hexagonal Ti₄SbN₂S (space group No. 187)
functional: SCAN
density of states N(E) averaged over approximately E_F ± 0.2 eV: 0.475 states/eV per atom

tetragonal Cu₂STe (space group No. 122)
functional: N12-SX
computed VBM–CBM gap: 0.00 eV

Cu3Au-type Ni₃Mn
functional: PET-OMat-S (machine-learned potential)
remark: without LO-TO splitting
top zone-centre optical mode: 287 cm-1

rhombohedral GaCdAsS (space group No. 160), under biaxial strain of +2% in the (0001) plane, other dimensions fixed
functional: HSE12
computed lowest direct band-gap energy E_dir: 1.465 eV

rhombohedral AgNO₃ (space group No. 167), [0001]–[112̄0] shear strain: +1.5%
functional: PET-OMat-S+D3(BJ) (machine-learned potential)
strain energy: 0.101 meV per atom
σ_shear: 0.170 GPa

rhombohedral Bi₂CaLi₄ (space group No. 166), lattice parameters set to Li₄CaSb₂ values
functional: r2SCANh
computed VBM–CBM gap: 1.18 eV

trigonal Al₃In₃Sb₂As₄ (space group No. 156), at 4 gigapascals
functional: HSE
computed lowest direct band-gap energy E_dir: 1.164 eV

hexagonal SiC (space group No. 187), at 4 gigapascals
functional: PBEsol on HSE06 bands + SOC
electron mobility averaged over all directions at 300 K: 235.7 cm2/V·s
electron mobility (⊥ c, 300 K): 296.9 cm2/V·s
electron mobility along the c axis at 300 K: 113.3 cm2/V·s
Tr(μ_h)/3 at T = 300 K: 77.31 cm2/V·s
basal-plane hole mobility at 300 K: 86.75 cm2/V·s
out-of-plane (c-axis) hole mobility at 300 K: 58.42 cm2/V·s
expt.: SiC (4H, P63mc): electron mobility = 1000 cm²/(V s) (along c, 298 K, light doping, 1e14 cm-3); SiC (4H, P63mc) at ambient pressure: electron mobility = 1000 cm²/(V s) (bulk mobility), hole mobility = 120 cm²/(V s) (in the basal plane, 298 K), hole mobility = 120 cm²/(V s) (along c, 298 K); SiC (6H, P63mc): electron mobility = 400 cm²/(V s) (in the basal plane, donor doping 1e16 cm-3); SiC (phase not stated) at ambient pressure: hole mobility = 115 cm²/(V s)

cubic PdYAs (space group No. 216)
functional: PET-MAD-S 1.6+D3(BJ) (machine-learned potential)
B_0: 111 GPa

monoclinic Zn₂Cd₂SeS₃ (space group No. 5), lattice parameters set to Mg₂Zn₂SeS₃ values
functional: HSE
computed lowest direct band-gap energy E_dir: 2.534 eV

KNaF2 (space group R-3m)
functional: GGA-PBEsol
lowest zone-center optical phonon frequency (negative if imaginary): -90.16 cm-1
average ε_∞: 1.741
polarization-averaged long-wavelength refractive index: 1.320
Δn (n_e − n_o): -0.008

NaLi3Sr2S4 (space group Cm)
functional: PET-MAD-S 1.6 (machine-learned potential)
E_form: -1.85 eV atom⁻¹

monoclinic GaLa₄PS₂ (space group No. 10)
functional: GGA-PBEsol
density of states N(E) averaged over approximately E_F ± 0.2 eV: 0.450 states/eV per atom
G_Hill: 36.80 GPa
aggregate Young's modulus Y (VRH): 94.55 GPa
ν_VRH: 0.284
polycrystalline longitudinal elastic wave velocity v_l: 4.640 km s⁻¹
transverse acoustic velocity v_T in polycrystalline form: 2.546 km s⁻¹

Cd2Hg2SeTe3 (space group R3m)
functional: HSE
computed lowest direct band-gap energy E_dir: 0.217 eV

alpha-PbO (space group P4/nmm), +3% biaxial strain in the (110) plane, other dimensions held
functional: r2SCAN+rVV10
lowest zone-center optical phonon frequency (negative if imaginary): 79.88 cm-1

tetragonal Hf₅BN₄ (space group No. 87)
functional: PET-OMAD-S (machine-learned potential)
remark: without LO-TO splitting
top zone-centre optical mode: 671 cm-1